DFT results

## bare GaN(10-10), ordered monolayer of the carboxylic acid C12H24O2 (R-COOH → RCOO* + H*, R = undecyl, H* on a surface anion), 2.43 molecules per nm², 2 per cell
r2SCAN+rVV10 on rev-vdW-DF2 geometries results
remark: not checked against measurements
average reaction energy per adsorbate (uncoated surface and gas as reference, negative = favourable): -4.48 eV

## bare Rh(111), band of the antisymmetric deformation of CH3 bonded to N (the lower in wavenumber of 2 such; 2 modes per cell) at the reacting site before the step NMe2* + H* → HNMe2 (earlier: HNMe2 dissociates at a bond to H), 1.0 nm² cell
r2SCAN+rVV10 results
remark: not checked against measurements
absolute IR intensity A per cell (E-field perpendicular to the surface): 0.0 km/mol

## third transition state in the aqueous cleavage of the Zn-O bond of Zn(OH)(H2O)2-OZn(OH)(H2O)2 (a cluster model of an oxide of In, Ga, Zn or Sn, such as IGZO or ITO) by H2PO4⁻, 3 further explicit waters, etchant at 1 mol/L, a path on which the metal first binds the new group; at this point: Zn-O breaks
ωB97M-V/SMD//B3LYP-D4 results
net atomic charge of the leaving O from IAO population analysis: -0.86 e

## surface-hydroxylated m-HfO₂(-111) (2.3 OH_t and 2.3 OH_br per nm²), surface Hf atom (bonded to 6 O, and to Cl of the adsorbate; 1.9 Å below the adsorbate-free surface's top heavy atom; one of 2 alike) beside intact adsorbed PCl3, surface concentration Γ = 0.76 nm⁻²
PBEsol ΔSCF on r2SCAN+rVV10 geometries results
remark: its lab check passed, but had no case like this; at best metastable, as a reacted form is lower; less sure for a transition metal in a compound
Hf 4f7/2 BE shift from the substrate signal: 0.14 eV

## a-InGaZnO (In:Ga:Zn = 5:1:6), O atom (bonded to 2 In and 2 Zn; 3.12 Å from the defect) at an O vacancy holding one H (charge -1; as H on metal; the missing O was bonded to 4 Zn; nearest metals Zn at 1.8 Å, Zn at 1.9 Å, Zn at 2.1 Å, Zn at 2.1 Å and Ga at 3.5 Å)
r²SCAN results
remark: such values missed their lab check; a learned potential made the glass; it may ionize in a larger cell; metals trap two of the electrons, and in HSE06 such forms are almost never as stable as charge +1
C_Q(¹⁷O): -1.71 MHz
ηQ: 0.33

## AlN (aluminium nitride), (Ga_Al + O_N) complex, charge 0, spin 1/2, about Cs symmetry, nucleus: O with 3 Al at 1.81 to 1.83 Å, part of the defect, 2.51 Å from the atom with the most spin
HSE results
remark: this charge is never the stable one
¹⁷O isotropic hyperfine coupling constant: -197 MHz
anisotropic part b of the ¹⁷O hyperfine interaction (A∥ = a_iso + 2b): -18.6 MHz
electric quadrupole interaction constant eQV_zz/h of O-17: 3.16 MHz
quadrupolar asymmetry parameter ηQ: 0.05
N↑ − N↓ in the atom's Voronoi cell: 0.154 electrons
s-projected spin magnetization within the atom's PAW sphere: 0.021 electrons

## bare siloxane-terminated α-quartz SiO₂(0001), reaction MeOH → OMe* + H* (dissociative adsorption), 1.44 nm² surface cell
rev-vdW-DF2//r2SCAN+rVV10 results
remark: not checked against measurements
reaction energy referenced to the separated reactants, for the most favourable site found: -0.77 eV

## SiH₃/Ru(10-15) with 1.8 acac nm⁻² preadsorbed, 1.69 nm² cell, acac: acetylacetonate
rev-vdW-DF2 results
q_Bader(ads): 0.10 e
work function change upon adsorption, ΔΦ: 0.32 eV
top harmonic vibrational frequency of the adsorbed species: 2101 cm-1

## amorphous In2O3, O atom (neighbours In at 2.03 Å (which has 4 O), In at 2.13 Å (6 O), In at 2.15 Å (5 O)), defect-free, quenched sample 7, 1 eV broadening, energy scale calibrated to ZnO's measured peak
r2SCAN with a full core hole results
remark: such values missed their lab check; a learned potential made the glass
O K-edge absorption threshold (taken at a cross-section of 0.25 Mb): 530.78 eV
center of gravity of the O K-edge absorption from 528 to 548 eV: 538.26 eV
E_peak (O K-edge XAS, peak 1 of 3): 533.0 eV
O K-edge photoabsorption peak location (no. 2 of 3): 539.4 eV
E_peak (O K-edge absorption, peak 3 of 3): 546.1 eV

## V impurity at the Sigma 3 (111) symmetric tilt boundary about [1-10] in bcc Mo, 0.69 nm² per solute atom
RPBE results
remark: only its sign in r2SCAN was checked against measurements
change in Griffith work of interfacial separation per solute atom (Rice-Wang, negative if embrittling), solute at the energetically preferred site on either fracture surface: -0.03 eV

## reaction Si₃H₈* → SiH₃SiH₂* + SiH₃* on Ni/Si-terminated NiSi(111) precovered with 1.3 iPr-amd per nm², 1.54 nm² cell, iPr-amd: N,N'-diisopropylacetamidinate
harmonic transition-state theory on optB88-vdW//rev-vdW-DF2 results
remark: the same calculation in rev-vdW-DF2 missed its lab check on clean surfaces' barriers; an adsorbed state may be short-lived; only a state on top of the layer, and a chemisorbed one may have been missed; it may split as it lands; the layer rearranges into a higher form than its reference, and a lower one may exist
log10 of the forward rate constant in s⁻¹ at 200 °C: 3.8
log10 of the forward rate constant in s⁻¹ at 300 °C: 5.0
log10 of the forward rate constant in s⁻¹ at 400 °C: 5.9

## hydroxylated α-Al2O3(0001), with 15.3 bridging OH per nm², band of the bend of OH bonded to two Al (the 3rd highest in wavenumber of 7 such; one mode per cell) at the reacting site before the step O-H* + (O)2MoF4* → (O)3MoF3* + HF (earlier: MoF6 binds at O-H and loses F as HF, then the grafted group loses F as HF to another O-H), 1.4 nm² cell
r2SCAN+rVV10 results
remark: not checked against measurements
absolute IR intensity A per cell (E-field perpendicular to the surface): 18 km/mol

## bare Ge(100), with buckled dimers (p(2×2)), surface Ge atom (bonded to 3 Ge, and to C of the adsorbate; 0.5 Å below the adsorbate-free surface's top heavy atom) beside intact adsorbed hexafluorobutadiene, coverage 0.78 per nm²
r2SCAN ΔSCF on r2SCAN+rVV10 geometries results
remark: its lab check passed, but had no case like this; a 3p hole stands in for the 3d one
BE(Ge 3d5/2) relative to E_vac of the surface prior to adsorption (single-line experimental calibration): 34.14 eV
Ge 3d5/2 BE shift from the substrate signal: 0.34 eV
initial-state contribution to the Ge 3d5/2 core-level shift relative to the substrate peak: 0.23 eV
core-hole screening contribution to the Ge 3d5/2 BE shift relative to the substrate signal: 0.11 eV

## W₂C (tungsten semicarbide) (space group P-31m, trigonal), vacancy-assisted antimony migration, on the W sublattice, in a pair with one W vacancy
r²SCAN results
remark: not checked against measurements; the host rearranges differently round the pair and the lone vacancy
Eb(solute–vacancy), with Eb > 0 for attraction: 1.96 eV

## the gas-phase ligand exchange AlH(CH3)2 + Si(CH3)3(N(CH3)2) → AlH(N(CH3)2)(CH3) + Si(CH3)4
ωB97X-D3(BJ) results
Al–C bond distance (reacting bond, first reactant): 1.95 angstrom
Mayer bond order in reactant 1 of the Al–C bond involved in the reaction: 1.06
atomic charge of Al in the first reactant from Hirshfeld population analysis: 0.55 e
Si–N bond length (reacting bond, second reactant): 1.74 angstrom
Si–N Mayer bond order in the second reactant (reacting bond): 1.07
Si Hirshfeld charge (reactant 2): 0.41 e

## P21/c HfO₂ co-doped with 12.5% Gd on the cation sublattice and 6.25% F on the anion sublattice, unstressed, disorder represented by a single Hf₂₈Gd₄O₆₀F₄ quasirandom cell
HSE results
remark: not checked against measurements
shortest axis of the pseudocubic unit cell: 5.201 angstrom
second-longest pseudocubic lattice parameter: 5.209 angstrom
largest of the three pseudocubic cell lengths: 5.358 angstrom